Computed values

[DFT (r2SCAN)] glassy InGaZnO4, O atom (bonded to 2 Ga and 1 Zn; 3.94 Å from the defect) at an O vacancy holding two H (charge +2; as one H on metal and a hydroxyl; the missing O was bonded to 3 In and 1 Zn; nearest metals In at 1.8 Å, Zn at 2.0 Å, In at 2.4 Å, In at 2.6 Å and Ga at 3.5 Å) (remark: such values missed their lab check; a learned potential made the glass; includes a lasting rearrangement of the glass): electric quadrupole coupling constant C_Q of the O-17 nucleus = 5.82 MHz, electric-field-gradient (EFG) asymmetry η = 0.45